Compound  Symmetry  Case  Method  Remark  Result
GaAl6As7  I-4m2  -  DFT (PBEsol)  without LO-TO splitting  highest phonon wavenumber at q = 0 (without LO–TO splitting) 387 cm^-1
BaAlAgGe2  I-4m2  on the lattice of BaMgAgGe2  BEEF-vdW  -  mean density of states in a window of roughly ±0.2 eV centred on EF 0.471 states/eV per atom
Sc2In2YN5  C2/m  -  GAM  -  electron band mass 0.49 m_e
HfCoZn  Cmcm  -  DFT-LDA  -  volume per atom 14.1 Å³/atom
Sr2PtO4  Cmmm  -  DFT (PBEsol)  doubtful  static k value 10.8
3R-MoSe2  -  -2% [11-20] uniaxial strain  r2SCAN+D3(BJ)  -  ΔE vs. the undeformed cell 4.696 meV atom⁻¹; σ (uniaxial, tension positive) -3.739 GPa
BaCa4Cd  P4/mmm  -  DFT (r2SCAN)  -  softest optical mode frequency at q = 0 (negative if unstable) 36.96 cm^-1
ordered ZnSn0.75Ge0.25N2  P1  under 10 GPa pressure  r2SCAN+D3(BJ)-ATM  -  volume per atom 12.1 Å³/atom